{"formula": "orthorhombic Rh3B2", "sg": "Imma", "xc": "r2SCAN meta-GGA", "calculated band-gap energy [eV]": 0.00}
{"formula": "triclinic NaAgI6", "sg": "P-1", "case": "+1.5% biaxial strain in the (001) plane, other dimensions held", "xc": "GGA-PBEsol", "calculated band-gap energy [eV]": 0.37}
{"formula": "niccolite (nickel monoarsenide)", "case": "+1.5% biaxial strain in the (0001) plane", "experiment": "unstrained NiAs (niccolite, P63/mmc): band gap 0 eV (metallic, no gap)", "xc": "r²SCAN+SOC", "calculated band-gap energy [eV]": 0.00}
{"formula": "monoclinic TaNbGaC", "sg": "Pm", "xc": "DFT-LDA", "calculated band-gap energy [eV]": 0.00}
{"formula": "Sc3Sb2Te", "sg": "P63/mmc", "case": "+1% uniaxial strain along [1-100]", "xc": "GGA-PBEsol", "calculated band-gap energy [eV]": 0.00}
{"formula": "monoclinic Nb12O29", "sg": "C2/m", "case": "+1.6% biaxial strain in the (100) plane", "xc": "vdW-DF3-opt2", "calculated band-gap energy [eV]": 0.00}
{"formula": "orthorhombic La4RuAg3", "sg": "Pmm2", "xc": "HSE06 hybrid DFT", "calculated band-gap energy [eV]": 0.00}
{"formula": "Hf3SnO8", "sg": "Cmmm", "xc": "evGW0@r²SCAN", "calculated band-gap energy [eV]": 3.76}
{"formula": "orthorhombic scandium sesquiselenide", "sg": "Immm", "case": "on the lattice of Ag2Se3", "experiment": "unstrained Sc2Se3 (Fddd): band gap 2.13 eV", "xc": "r²SCAN+SOC", "calculated band-gap energy [eV]": 0.00}
{"formula": "monoclinic Cu2B2S3Se", "sg": "Pc", "case": "+3% uniaxial strain along [100], other dimensions held", "xc": "HSE06 hybrid DFT", "calculated band-gap energy [eV]": 2.66}
{"formula": "tetragonal WRu4", "sg": "I4/m", "xc": "r2SCAN meta-GGA", "calculated band-gap energy [eV]": 0.00}
{"formula": "tetragonal Nb7Sn", "sg": "I4/mmm", "case": "+2.4% biaxial strain in the (110) plane, other dimensions held", "xc": "GGA-PBEsol", "calculated band-gap energy [eV]": 0.00}
{"formula": "orthorhombic Hg2Cd3Se4Te", "sg": "Imm2", "case": "+1% biaxial strain in the (100) plane", "xc": "GGA-PBEsol", "calculated band-gap energy [eV]": 0.00}
{"formula": "trigonal Mg6Rh2Pt", "sg": "P-3m1", "xc": "HSE06 hybrid DFT", "calculated band-gap energy [eV]": 0.00}
{"formula": "trigonal ScAgSe2", "sg": "P-3m1", "case": "+1.5% biaxial strain in the (10-10) plane", "xc": "HSE06 hybrid DFT", "calculated band-gap energy [eV]": 1.49}
{"formula": "tetragonal Fe5BGe2", "sg": "I4/mcm", "case": "+1% biaxial strain in the (100) plane", "xc": "GGA-PBEsol", "calculated band-gap energy [eV]": 0.00}
{"formula": "Ba2ZnWO6", "sg": "Fm-3m", "xc": "HSE06@PBE", "calculated band-gap energy [eV]": 4.87}
{"formula": "trigonal Al4NP2As", "sg": "P3m1", "xc": "SCAN0", "calculated band-gap energy [eV]": 1.41}
{"formula": "MnFeGe2", "sg": "P4/mmm", "case": "P4/mmm order with 67% unlike pairs", "xc": "GGA-PBEsol", "calculated band-gap energy [eV]": 0.00}
{"formula": "B2SbAs", "sg": "Cm", "case": "Cm order with 50% unlike pairs", "xc": "evGW0@PBEsol", "calculated band-gap energy [eV]": 1.16}
{"formula": "tetragonal Sc2Bi2TeSe", "sg": "P4mm", "case": "-1% biaxial strain in the (100) plane", "xc": "MS1", "calculated band-gap energy [eV]": 0.00}
{"formula": "tetragonal copper zinc tin sulphide", "sg": "I-4", "case": "+2.4% biaxial strain in the (110) plane", "xc": "HSE06 hybrid DFT", "calculated band-gap energy [eV]": 1.37}
{"formula": "monoclinic SnS2O8", "sg": "C2/m", "case": "at 2 GPa", "xc": "DD-RSH-CAM", "calculated band-gap energy [eV]": 7.25}
{"formula": "rhombohedral LaSiO", "sg": "R-3m", "xc": "PBE0-1/3", "calculated band-gap energy [eV]": 2.03}